Computed values

- HF-loaded (1.0 per nm²) AlN(0001) with 75 % F coverage relative to top-layer Al, 1.00 nm² cell: r2SCAN+rVV10 (remark: a rebuilt layer, which a real surface needn't reach; from a provisional projection; the polar slab has an unscreened field) avg. ICOHP of intact Al–F/Al–N back bonds, before modification, surface Al binding 1 added F -4.78 eV, modified-surface average ICOHP of uncleaved back bonds to fluorine and nitrogen, for surface aluminum bound to 1 of the introduced fluorine atoms -4.51 eV